Formula & Case & Functional & ΔE relative to I-43d [meV atom⁻¹] \\
\hline
beta-silicon nitride & started as P63/m & vdW-DF-C09 & -53.65 \\